Computed values

SnGe2Si3N8 (Pm) by DFT (PBE) (remark: doubtful: it includes the strain energy of another functional's geometry) → E_form -0.4 eV atom⁻¹
Sr2SnZrO6 (Fm-3m) by SevenNet-0+D3(BJ) (machine-learned potential) → E_form -2.9 eV atom⁻¹
LiAuSe (P63/mmc) by BLYP → E_form -0.6 eV atom⁻¹
Mn5Co3Pt2 (P4/mmm) by DFT (PBEsol) (remark: doubtful: it includes the strain energy of another functional's geometry) → E_form -0.1 eV atom⁻¹
Ta3Ge5 (P4/mmm) by DFT (PBEsol) → E_form 0.2 eV atom⁻¹
Fe2ZrO4 (Fd-3m) by DFT (PBE) → E_form -1.8 eV atom⁻¹
MgFeGe (P-62m) by PW91 (remark: doubtful: it includes the strain energy of another functional's geometry) → E_form -0.1 eV atom⁻¹
Hf2TiNbO8 (Cm) by DFT (PBEsol) → E_form -3.2 eV atom⁻¹
Pb4MgSnTe6 (P-3m1) by DFT (PBEsol) (remark: doubtful: it includes the strain energy of another functional's geometry) → E_form -0.4 eV atom⁻¹
AlCu2InO4 (C2/m) by DFT (PBEsol) → E_form -1.6 eV atom⁻¹
CoCuAl2 (P4/mmm) by DFT (PBE) → E_form -0.4 eV atom⁻¹
Sc2HfO5 (Cmc21) by r2SCAN meta-GGA (remark: doubtful: it includes the strain energy of another functional's geometry) → E_form -3.9 eV atom⁻¹
TaV2WO8 (Cmm2) by DFT (PBE) (remark: not the ground state; doubtful: it includes the strain energy of another functional's geometry) → E_form -2.4 eV atom⁻¹
orthorhombic strontium hafnate (Pnma) by MACE-MPA-0+D3(BJ) (machine-learned potential) → E_form -3.7 eV atom⁻¹; vs measured: formation enthalpy -426.26 kcal/mol (298 K)
ScY2Al2N5 (C2/m) by PET-OMat-S (machine-learned potential) → E_form -1.4 eV atom⁻¹
Ba2LaCu2BiO7 (Pmm2) by WC (remark: doubtful: it includes the strain energy of another functional's geometry) → E_form -1.9 eV atom⁻¹